Computed values

Formula & Space group & System & expt. & Theory & Remark & E_surf [J m-2] \\
\hline
PtSiP4(111) surface & P2_1/c, No. 14 & - & - & r²SCAN & - & 1.18 \\
hexagonal tungsten mononitride(10-12) surface & P-6m2, No. 187 & - & - & r²SCAN & - & 1.31 \\
Cu2La4O9(211) surface & Pbcn, No. 60 & - & - & r2SCAN+U & - & 1.13 \\
Al4Ga2Ru9Fe2Ta(110) surface & C2/m, No. 12 & - & - & r²SCAN & - & 2.32 \\
AgP3(001) surface & I-42d, No. 122 & - & - & r²SCAN & - & 0.53 \\
Ni3Co(0001) surface & P6_3/mmc, No. 194 & - & - & r²SCAN & - & 2.13 \\
Al4Ir3Os(201) surface & P4/mmm, No. 123 & - & - & r²SCAN & - & 2.48 \\
BaLi4Se3(0001) surface & R-3m, No. 166 & - & - & r2SCAN+rVV10 & - & 0.43 \\
CuZn2AlS4 & I-4 & (102) surface & - & r²SCAN & - & 0.62 \\
zinc-blende GaAs & F-43m & (110) surface & surface energy 0.86 J/m² (zinc-blende, (110) face) & r2SCAN+rVV10 & - & 0.86 \\
La3Ga5O12 & Pm & (100) surface & - & r²SCAN & - & 1.05 \\
NOF3 & Pnma & (021) surface & - & r2SCAN+rVV10 & perhaps lowered by a distortion & 0.04 \\